Calculated properties

## chalcopyrite BeSiAs$_2$
DFT-HSE06 results
volume: 18.9 Å^3/atom